DFT results

Compound & Symmetry & Case & Functional & Remark & Result \\
\hline
TlMo6S8 & R-3 & r2SCAN structure & PBEsol + Boltzmann transport with a constant mean free path & the same calculation in r2SCAN missed its lab check & apparent carrier density 1/(e·abs(⟨R$_H$⟩)) at 295 K 1.74 ×10²² cm⁻³; 295 K Hall mobility per nm of MFP 0.920 cm2/V·s \\
amorphous indium zinc oxide with an atomic In:Zn ratio of 5:1 & - & O atom (bonded to 3 In at 2.10 to 2.15 Å), sample 1, generated by quenching, no defect introduced & HSE06 on r²SCAN geometries & such values missed their lab check; a learned potential made the glass & ¹⁷O QCC (C_Q) 5.62 MHz \\
4H-silicon carbide & - & nearest-neighbor $\mathrm{N_{C}}$–$\mathrm{O_{i}}$ pair, lowest formation energy configuration for each q & HSE & its two charges lie on unlike sites or axes; not checked against measurements & ε(+/-) − E$_v$ 1.89 eV; pressure dependence of the (+1/-1) level above E$_V$, d(E$_T$ − E$_V$)/dP 1 meV/GPa; d[E$_C$ − ε(+1/-1)]/dP 1 meV/GPa \\
isolated Ru atom dissolved in sp²-bonded a-BN & - & E$_F$ at midgap & r²SCAN & not checked against measurements; the glass is a bond-switching model & most stable charge state 0.00 e \\
khatyrkite (copper dialuminide) & - & $\mathrm{Ir_{Al}}$ defect & GGA-PBEsol & not checked against measurements & lowest eigenvalue of the elastic dipole tensor (positive for lattice expansion) -8.6 eV; intermediate principal elastic dipole component (sign convention: positive = expansive) -1.9 eV; largest principal value of the elastic dipole tensor (positive for lattice expansion) -0.7 eV \\
reaction Ir(cod)* → Ir* + cod* on Al/Ir-terminated IrAl(110) & - & cod: 1,5-cyclooctadiene & rev-vdW-DF2 & this method puts whole depositions too far uphill & energy of reaction with all species adsorbed separately 1.29 eV \\
near-interface trivalent silicon (two N back bonds, one O back bond), Si$_4$O$_5$N$_2$ on Si(001) & - & 4.1 Å into the amorphous Si4O5N2 from interface 1, total charge 0, reaction: Si-Cl + H2O → Si-OH + HCl & RPBE & one path at one site in one model; an end point may not be fully relaxed; the path dips below its start; not checked against measurements & forward reaction barrier 0.83 eV; E$_{FS}$ − E$_{IS}$ -0.01 eV \\
the reaction TiBr3* → TiBr2* + Br* on Al-terminated Al3Ti(110) & - & - & harmonic transition-state theory on optB88-vdW//rev-vdW-DF2 & the same calculation in rev-vdW-DF2 missed its lab check on barriers; no saddle was found on the path & 300 °C reverse rate constant per site at unit coverages, log10(k/s⁻¹) 12.6 \\